CeAl4 (I4/mmm) | DFT (PBEsol) | B0 77 GPa
BaCu2Si2 (I4/mmm) | DFT (r2SCAN) | B0 81 GPa
tetraarsenic trisulfide (As4S3) (R3m) | r2SCAN+rVV10 | B0 12 GPa [experiment: As4S3 (dimorphite, Pnma): bulk modulus 17 GPa (static compression)]
Y2Ru (Pnnm) | DFT (r2SCAN) | B0 59 GPa
AcB3O6 (R-3c) | r2SCAN+rVV10 | B0 83 GPa
Be2GeSiN4 (Pmn21) | DFT (r2SCAN) | B0 221 GPa
AlHf4Ta2N8 (I4/mmm) | DFT (r2SCAN) | B0 281 GPa
BiAlGeO6 (P312) | r2SCAN+rVV10 | B0 206 GPa
Cu2NiMn3O8 (C2/m) | r2SCAN+U | B0 119 GPa
Sr3Bi4O9 (P21/m) | r2SCAN+rVV10 | B0 58 GPa
ScHfGe (P4/nmm) | DFT (r2SCAN) | B0 101 GPa
Mo2AlC MAX phase (P63/mmc) | DFT (r2SCAN) | B0 209 GPa